crystal  case  method  remark  result
InGaZnO₄ in the amorphous state  nearest metal to an H on metal at an O vacancy holding one H (charge -1; with two electrons trapped on metals)  r2SCAN  such values missed their lab check, which had only other elements; a learned potential made the glass; most sites may ionize in a larger cell; some sites include a lasting rearrangement of the glass; most sites are probably less stable than at charge +1  average absolute ¹¹⁵In quadrupole coupling constant C_Q over 16 sites occupied by In 295 MHz; lowest absolute value of C_Q(¹¹⁵In) across 16 sites occupied by indium 93 MHz; largest absolute ¹¹⁵In quadrupole coupling constant C_Q among 16 sites where the atom is In 451 MHz; 1σ scatter of absolute ¹¹⁵In C_Q values over 16 sites occupied by In 91 MHz; ¹¹⁵In quadrupole coupling constant magnitude C_Q averaged over the 7 sites where the ¹¹⁵In bonds to 4 O and 1 H 276 MHz; ¹¹⁵In quadrupole coupling constant magnitude C_Q averaged over the 7 sites where the ¹¹⁵In bonds to 5 O and 1 H 281 MHz
In-Ga-O in the amorphous phase (In:Ga at. ratio 1:1)  metal with a share of the trapped electrons at interstitial H (charge -1; with two electrons trapped on metals)  HSE06 on r²SCAN geometries  such values missed their lab check, which had only other elements; a learned potential made the glass; some sites may ionize in a larger cell; some sites aren't minima in HSE06; most sites include a lasting rearrangement of the glass; most sites are probably less stable than at charge +1  mean abs(C_Q) of ¹¹⁵In bonded to 5 O (11 sites) 285 MHz
amorphous In-Ga-Zn oxide (In:Ga:Zn = 1:3:2)  metal with a share of the trapped electrons at an O vacancy (charge 0)  LAK on r²SCAN geometries  such values missed their lab check, which had only other elements; a learned potential made the glass; some sites include a lasting rearrangement of the glass  average absolute ¹¹⁵In quadrupole coupling constant C_Q over 15 sites occupied by In 291 MHz; lowest absolute value of C_Q(¹¹⁵In) across 15 sites occupied by indium 172 MHz; largest absolute ¹¹⁵In quadrupole coupling constant C_Q among 15 sites where the atom is In 422 MHz; 1σ scatter of absolute ¹¹⁵In C_Q values over 15 sites occupied by In 72 MHz; mean abs(C_Q) of ¹¹⁵In bonded to 3 O (6 sites) 325 MHz; mean abs(C_Q) of ¹¹⁵In bonded to 4 O (7 sites) 264 MHz
In-Ga-O in the amorphous phase (In:Ga at. ratio 3:1)  metal with a share of the trapped electrons at an O vacancy (charge 0)  HSE06 on r²SCAN geometries  such values missed their lab check, which had only other elements; a learned potential made the glass; most sites may ionize in a larger cell; some sites aren't minima in HSE06; some sites include a lasting rearrangement of the glass  average absolute ¹¹⁵In quadrupole coupling constant C_Q over 36 sites occupied by In 227 MHz; lowest absolute value of C_Q(¹¹⁵In) across 36 sites occupied by indium 99 MHz; largest absolute ¹¹⁵In quadrupole coupling constant C_Q among 36 sites where the atom is In 421 MHz; 1σ scatter of absolute ¹¹⁵In C_Q values over 36 sites occupied by In 73 MHz; mean abs(C_Q) of ¹¹⁵In bonded to 3 O (5 sites) 319 MHz; mean abs(C_Q) of ¹¹⁵In bonded to 4 O (17 sites) 215 MHz
non-crystalline In–Ga–Zn oxide with [In]:[Ga]:[Zn] = 4:2:3  metal with a share of the trapped electrons at an O vacancy (charge 0)  r2SCAN  such values missed their lab check, which had only other elements; a learned potential made the glass; some sites may ionize in a larger cell; some sites include a lasting rearrangement of the glass  average absolute ¹¹⁵In quadrupole coupling constant C_Q over 24 sites occupied by In 230 MHz; lowest absolute value of C_Q(¹¹⁵In) across 24 sites occupied by indium 85 MHz; largest absolute ¹¹⁵In quadrupole coupling constant C_Q among 24 sites where the atom is In 453 MHz; 1σ scatter of absolute ¹¹⁵In C_Q values over 24 sites occupied by In 90 MHz; mean abs(C_Q) of ¹¹⁵In bonded to 3 O (4 sites) 310 MHz; mean abs(C_Q) of ¹¹⁵In bonded to 4 O (13 sites) 238 MHz
non-crystalline In–Ga–Zn oxide with [In]:[Ga]:[Zn] = 3:2:1  metal atom (of those within 4 Å) whose 1s level changes most at an O vacancy (charge +2)  r2SCAN  such values missed their lab check, which had only other elements; a learned potential made the glass; some sites aren't minima in HSE06; some sites include a lasting rearrangement of the glass  average absolute ¹¹⁵In quadrupole coupling constant C_Q over 18 sites occupied by In 260 MHz; lowest absolute value of C_Q(¹¹⁵In) across 18 sites occupied by indium 183 MHz; largest absolute ¹¹⁵In quadrupole coupling constant C_Q among 18 sites where the atom is In 341 MHz; 1σ scatter of absolute ¹¹⁵In C_Q values over 18 sites occupied by In 48 MHz
non-crystalline In–Ga–Zn oxide with [In]:[Ga]:[Zn] = 1:4:1  metal with a share of the trapped electrons at interstitial H (charge -1; with two electrons trapped on metals)  LAK on r²SCAN geometries  such values missed their lab check, which had only other elements; a learned potential made the glass; some sites may ionize in a larger cell; some sites aren't minima in HSE06; most sites include a lasting rearrangement of the glass; most sites are probably less stable than at charge +1  mean abs(C_Q) of ¹¹⁵In bonded to 5 O (8 sites) 258 MHz
non-crystalline In–Ga–Zn oxide with [In]:[Ga]:[Zn] = 5:1:3  nearest metal to an H on metal at an O vacancy holding two H (charge +2)  LAK on r²SCAN geometries  such values missed their lab check, which had only other elements; a learned potential made the glass; some sites include a lasting rearrangement of the glass  average absolute ¹¹⁵In quadrupole coupling constant C_Q over 5 sites occupied by In 234 MHz; lowest absolute value of C_Q(¹¹⁵In) across 5 sites occupied by indium 159 MHz; largest absolute ¹¹⁵In quadrupole coupling constant C_Q among 5 sites where the atom is In 286 MHz; 1σ scatter of absolute ¹¹⁵In C_Q values over 5 sites occupied by In 57 MHz
non-crystalline In–Ga–Zn oxide with [In]:[Ga]:[Zn] = 5:1:6  metal atom (of those within 4 Å) whose 1s level changes most at interstitial H (charge +1)  r2SCAN  such values missed their lab check, which had only other elements; a learned potential made the glass; some sites include a lasting rearrangement of the glass  average absolute ¹¹⁵In quadrupole coupling constant C_Q over 13 sites occupied by In 224 MHz; lowest absolute value of C_Q(¹¹⁵In) across 13 sites occupied by indium 125 MHz; largest absolute ¹¹⁵In quadrupole coupling constant C_Q among 13 sites where the atom is In 340 MHz; 1σ scatter of absolute ¹¹⁵In C_Q values over 13 sites occupied by In 63 MHz
In-Zn-O in the amorphous phase (In:Zn at. ratio 1:1)  metal with a share of the trapped electrons at an O vacancy (charge 0)  r2SCAN  such values missed their lab check, which had only other elements; a learned potential made the glass; some sites may ionize in a larger cell; some sites aren't minima in HSE06; some sites include a lasting rearrangement of the glass  mean abs(C_Q) of ¹¹⁵In bonded to 5 O (6 sites) 175 MHz
amorphous In-Ga-Zn oxide (In:Ga:Zn = 1:1:4)  metal with a share of the trapped electrons at an O vacancy (charge 0)  HSE06 on r²SCAN geometries  such values missed their lab check, which had only other elements; a learned potential made the glass; some sites may ionize in a larger cell  average absolute ¹¹⁵In quadrupole coupling constant C_Q over 8 sites occupied by In 231 MHz; lowest absolute value of C_Q(¹¹⁵In) across 8 sites occupied by indium 115 MHz; largest absolute ¹¹⁵In quadrupole coupling constant C_Q among 8 sites where the atom is In 385 MHz; 1σ scatter of absolute ¹¹⁵In C_Q values over 8 sites occupied by In 89 MHz